First-principles data

Al2SiO5 (Pnnm); DFT (PBEsol); mean clamped-ion dielectric constant: 2.832; static refractive index n(0) averaged over directions: 1.683; vs experiment: refractive index = 1.639 (andalusite, at 589 nm, mean over directions)